| crystal | symmetry | system | method | remark | change in cell volume per atom [%] |
|---|---|---|---|---|---|
| silver dichromate | P-1, No. 2 | Mo_{Cr} center (site 1 of 2), 1 in 8 | DFT-r2SCAN | doubtful: the cells may differ in a second way, such as a distortion that only some of them made, so their differences needn't come from the stated change | 9.529 |
| CuLaN4Zr2 | P2_1/m, No. 11 | Pb_{Cu} center, 1 in 4 | DFT-r2SCAN | - | 8.265 |